First-principles data

With EAM (force field), we obtain for CoNi4Cu5 (P-6m2) (+3% biaxial strain in the (0001) plane, other dimensions held) an energy relative to the unstrained cell of 20.61 meV/atom and a mean in-plane stress, positive in tension of 8.786 GPa.

With SevenNet-0+D3(BJ) (machine-learned potential), we obtain for monoclinic Bi₃SbTe₆ (Pm, no. 6) (-1.5% (001) biaxial strain) an energy relative to the unstrained cell of 2.079 meV/atom and a mean in-plane stress, positive in tension of -0.692 GPa.

With PET-MAD-S 1.6 (machine-learned potential), we obtain for monoclinic Sc₂TiSiO₇ (Cm, no. 8) (-3.6% equibiaxial strain in (001), other strain components zero) an energy relative to the unstrained cell of 36.85 meV/atom and a mean in-plane stress, positive in tension of -14.38 GPa.

With GGA-PBE, we obtain for monoclinic SnGeSi₂O₈ (P2/m, no. 10) (+2.4% (001) biaxial strain) an energy relative to the unstrained cell of 12.86 meV/atom and a mean in-plane stress, positive in tension of 9.084 GPa.

Calculations on orthorhombic ZnHgSeTe (Pmm2, no. 25) (+4.5% equibiaxial strain in (001), other strain components zero) with LDA yield an energy relative to the unstrained cell of 37.59 meV/atom and a mean in-plane stress, positive in tension of 4.389 GPa.

With GGA-PBEsol, we obtain for Ba3HfSn2O9 (P4/mmm) (+1% uniaxial strain along [110]) an energy relative to the unstrained cell of 0.952 meV/atom and a uniaxial stress, positive in tension of 2.384 GPa.

With PBE+D3(BJ), we obtain for monoclinic SnSSe (C2/m, no. 12) (ε_[010] = -0.75%, uniaxial) an energy relative to the unstrained cell of 0.436 meV/atom and a uniaxial stress, positive in tension of -0.762 GPa.

With r²SCAN, we obtain for sphalerite-type CdSe (+1.5% shear, axes [001] and [110]) an energy relative to the unstrained cell of 0.458 meV/atom and a shear stress of 0.341 GPa.

Calculations on monoclinic HfTi₃O₈ (C2/m, no. 12) (ε_[010] = +1.5%, uniaxial) with PET-MAD-S 1.6 (machine-learned potential) yield an energy relative to the unstrained cell of 2.743 meV/atom and a uniaxial stress, positive in tension of 5.344 GPa.

With MACE-MPA-0+D3(BJ) (machine-learned potential), we obtain for 1T-SnSe2 (P-3m1) (-0.5% biaxial strain in the (0001) plane) an energy relative to the unstrained cell of 0.476 meV/atom and a mean in-plane stress, positive in tension of -0.601 GPa.

Calculations on rhombohedral PbHfO₃ (R3m, no. 160) (+1% (0001) biaxial strain) with PET-OMat-S (machine-learned potential) yield an energy relative to the unstrained cell of 2.489 meV/atom and a mean in-plane stress, positive in tension of 2.688 GPa.

With GGA-PBEsol, we obtain for monoclinic Zn₂SnGeO₆ (C2/m, no. 12) (ε_[001] = -2%, uniaxial) an energy relative to the unstrained cell of 3.680 meV/atom and a uniaxial stress, positive in tension of -4.946 GPa.